{"compound": "(V_O + 2H) defect near the interface of SiO2 on the polar surfaces of Al0.25Ga0.75N", "system": "1.0 Å into amorphous SiO2 from interface 1 (metal-polar Al0.25Ga0.75N(0001)/SiO2)", "method": "HISS", "remark": "one site in one model; shallow levels aren't counted; the passivant doesn't stay bonded at the defect; includes a wider rearrangement of the stack", "stable charge state at the VBM of Al0.25Ga0.75N [e]": 4, "q(E_F = E_CBM), Al0.25Ga0.75N [e]": 0.00}
{"compound": "near-interface N dangling bond with two Si back bonds for Si3N4 on polar-oriented Al0.25Ga0.75N", "system": "interface 2 between Al0.25Ga0.75N (N face, (000-1)) and amorphous Si3N4, 4.6 Å into the Si3N4", "method": "hybrid DFT (HSE06)", "remark": "one site in one model; shallow levels aren't counted; the defect moves or rebonds away from this site", "stable charge state at the VBM of Al0.25Ga0.75N [e]": 1, "q(E_F = E_CBM), Al0.25Ga0.75N [e]": -1}